formula  symmetry  case  functional  remark  net spin on the atom (in its Voronoi cell) [electrons]
monoclinic HfO2  P21/c  Al on Hf's site next to La on Hf's site, charge -1, spin 1/2, about C1 symmetry, nucleus: Hf with 7 O at 2.06 to 2.21 Å, 3.06 Å from the atom with the most spin  PBEsol on HSE06 geometries  this charge is never the stable one  -0.004
4H-SiC  P63mc, no. 186  pair made of Si-site vanadium and Si-site Mg, 4H polytype, charge -2, spin 1/2, on the quasi-cubic site of Si and the quasi-cubic site of Si, about C1 symmetry, nucleus: Si with 4 C at 1.86 to 1.89 Å, 3.07 Å from the atom with the most spin, mean of 2 alike  DD-PBE0 on HSE06 geometries  -  0.009